Simulation summary

crystal & symmetry & system & method & result \\
\hline
Sc2InS & P6_3/mmc & - & HSE & average DOS within approximately ±0.4 eV of the Fermi level 0.406 states/eV per atom \\
Zr2Sc2Co3Ga & P4mm & superlattice, 2/2 stacking & DFT-LDA & average DOS within approximately ±0.4 eV of the Fermi level 0.780 states/eV per atom; spin polarization near the Fermi level 1.80 %; largest atomic spin magnetic moment 0.463 Bohr magnetons \\